DFT results

Formula & Symmetry & Case & Method & Remark & Result & measured \\
\hline
Mg5ZnO6 & P2/m & - & HSE06 & - & theoretical band gap 5.2 eV & - \\
Sc₂AlBi₃ intermetallic & P6̄m2, No. 187 & - & PBEsol & - & density of states within about 0.2 eV of the Fermi level 0.403 states/eV per atom & - \\
wurtzite cadmium monosulfide & - & -0.8% biaxial strain in the (0001) plane & PET-MAD-S 1.6+D3(BJ) (machine-learned potential) & - & lowest optical phonon at the zone centre (negative if imaginary) 37.68 cm⁻¹ & - \\
stannite Cu2CdGeSe4 & I-42m & -3.6% biaxial strain in the (001) plane & PBEsol & - & volume 22 Å³ per atom & - \\
dimanganese antimonide & P4/nmm, No. 129 & - & PBEsol & not the ground state & net magnetic moment 1.7 μB per atom & saturation moment per atom = 0.633 μB \\
Sn3GeO4 & P21 & -1% biaxial strain in the (010) plane & rev-vdW-DF2 & - & energy relative to the unstrained cell 1.290 meV/atom; mean in-plane stress, positive in tension -0.858 GPa & - \\
InGaSSe & Cm, No. 8 & - & r2SCAN+D3(BJ) & - & hole mass (harmonic mean over directions) 0.350 m_e & - \\
chalcopyrite copper aluminium disulphide & - & +1.5% uniaxial strain along [100] & MACE-MPA-0 (machine-learned potential) & - & energy relative to the unstrained cell 0.691 meV/atom; uniaxial stress, positive in tension 0.794 GPa & - \\